Computed values

4H-silicon carbide, pair made of an Al dopant on a Si site and a C vacancy defect, 4H polytype, charge -2, spin 1/2, on the hexagonal site of Si and the quasi-cubic site of C, about Cs symmetry, nucleus: C with 4 Si at 1.87 to 1.94 Å, 1.94 Å from the atom with the most spin, mean of 2 alike / r2SCAN on HSE06 geometries (remark: in a test radical the isotropic part was over 25% off the all-electron value) / ¹³C Fermi contact term a: 43.5 MHz / ¹³C anisotropic hyperfine parameter b (A∥ = a + 2b): 7.68 MHz
cubic C (carbon) (No. 227), lattice vacancy, charge -2, spin 1, about C3v symmetry, nucleus: C with 3 C at 1.49 to 1.50 Å, with the most spin, mean of 3 alike / r2SCAN on HSE06 geometries (remark: in a test radical the isotropic part was over 25% off the all-electron value) / ¹³C Fermi contact term a: 149 MHz / ¹³C anisotropic hyperfine parameter b (A∥ = a + 2b): 28.6 MHz